DFT (r2SCAN) gives WNi3Cu2 (space group Cm) a crystal density of 11.65 g/cc, an E_compound − E_competing phases of 16 meV/atom, a cohesion energy of 4.98 eV per atom and a N(EF) of 0.55 per eV per atom.